r²SCAN+D3(BJ) gives Zr2TiSn2Se10 in P3m1, No. 156 (-1.6% uniaxial deformation along [1-100]) a calculated electronic band gap of 0.28 eV.
r2SCAN gives Pd3Si4 in C2/m, No. 12 (biaxially strained by +2% in the (100) plane) a calculated electronic band gap of 0.00 eV.
r2SCAN predicts that KBiSSe in Cm, No. 8 has a calculated electronic band gap of 1.61 eV.
PBEsol+DMFT gives CrAs2 in Pnn2 (at 7.5 GPa) a calculated electronic band gap of 0.00 eV.
HSE06 predicts that Mn5Fe2Ni7 in P4/mmm, No. 123 has a calculated electronic band gap of 0.00 eV.
r2SCAN gives Cu3SbS4 in Amm2, No. 38 (chemically ordered, Ima2) (remark: doubtful: a label or description may not fit the structure that was computed) a calculated electronic band gap of 0.00 eV. When Cu3SbS4 (famatinite, I-42m) is measured, the band gap is 0.74 eV (298 K).
AK13 gives Y3TaO7 in Cmcm a calculated electronic band gap of 3.99 eV.
MS-B86bl predicts that ZrVS4 in P-3m1, No. 164 has a calculated electronic band gap of 0.00 eV.
HSE06 predicts that CuCoCl3I in P1, No. 1 (remark: doubtful) has a calculated electronic band gap of 0.95 eV.
HSE06 gives Mn2Co3Au3 in Pmmm, No. 47 (at the lattice parameters of Mn2Pd3Au3) (remark: doubtful: the cell isn't fully relaxed) a calculated electronic band gap of 0.00 eV.
TM gives MoNi7 in Fm-3m, No. 225 a calculated electronic band gap of 0.00 eV.
r2SCAN gives Ru2CoAl4 in P4/mmm a calculated electronic band gap of 0.00 eV.
optB88-vdW predicts that C24H16S2 in P21/c, No. 14 (2 GPa) has a calculated electronic band gap of 1.64 eV.
rVV10 gives FeV2TeSe5 in Cm, No. 8 (at the lattice parameters of FeV2TeS5) a calculated electronic band gap of 0.00 eV.
r2SCAN gives ZnPbTi4N2 in P-6m2, No. 187 (biaxially strained by +1.6% in the (0001) plane) a calculated electronic band gap of 0.00 eV.
r2SCAN gives NiAl2B2 in P4/mbm, No. 127 a calculated electronic band gap of 0.00 eV.
rSCAN gives Mg4Pd3In in P4/mmm, No. 123 (-1.2% uniaxial deformation along [001]) a calculated electronic band gap of 0.00 eV.
PBEsol gives SnGeSb in P-3m1, No. 164 a calculated electronic band gap of 0.00 eV.
HSE06 predicts that CsRb2Ag3As2 in R-3m (-3% biaxial strain in the (0001) plane) has a calculated electronic band gap of 1.87 eV.
HSE06+D3(BJ) predicts that C22H12N2O2S in P-1, No. 2 (1 GPa) has a calculated electronic band gap of 1.39 eV.
HSE06 predicts that AuCd4 in I4/mmm, No. 139 (remark: doubtful: it relaxed to a cell whose proportions differ from the given one's by over 8%) has a calculated electronic band gap of 0.00 eV.
HSE06 predicts that CaMgO4 in P21/c, No. 14 has a calculated electronic band gap of 5.88 eV.
GW (G0W0@r²SCAN) predicts that ordered Ge1.5Si1.5N4 in R3, No. 146 has a calculated electronic band gap of 5.16 eV.
r2SCAN gives Sr2ZrBiO6 in P21/c, No. 14 (+0.75% uniaxial deformation along [010]) a calculated electronic band gap of 0.00 eV.